First-principles data

formula  space group  case  functional  result
SnGeO4  Cmmm  neutral Sn vacancy, 24-atom cell  r2SCAN+rVV10  net spin magnetic moment per cell 4 μ_B; largest local spin magnetic moment μ<sub>spin</sub> 0.663 μ_B
Li16Nb2P8O  R-3  -  DFT-PBEsol  volume 16 Å3/atom
α-silicon nitride  P31c, #159  V<sub>N</sub><sup>×</sup> (site 2 of 4), 28-atom simulation cell, N-rich chemical potentials  PET-OMat-S (machine-learned potential)  E<sub>form</sub> 4.9 eV
HfTaNbC<sub>3</sub>  I4mm, #107  -  DFT-PBEsol  volume 11 Å3/atom
Ca3Ag3SbPAs  P-6  -  WC  volume 22 Å3/atom
Ti<sub>2</sub>Pt<sub>2</sub>GeSi  R3m, #160  -  PET-MAD-S 1.6 (machine-learned potential)  K<sub>0</sub> 168 GPa
L21 MnFe<sub>2</sub>Al  -  Fe<sub>Mn</sub><sup>×</sup>, 32-atom supercell  DFT-PBE  mean density of states in a window of roughly ±0.4 eV centred on E<sub>F</sub> 0.887 states/eV per atom; spin polarization P close to the Fermi level 69.07 %; net spin magnetic moment per cell 17.13 μ_B; largest local spin magnetic moment μ<sub>spin</sub> 2.356 μ_B
Si<sub>2</sub>CGe  P-4m2, #115  Al<sub>Si</sub> (next to 4 C), doped with 6.25% aluminum  DFT-PBEsol  mean density of states in a window of roughly ±0.4 eV centred on E<sub>F</sub> 0.138 states/eV per atom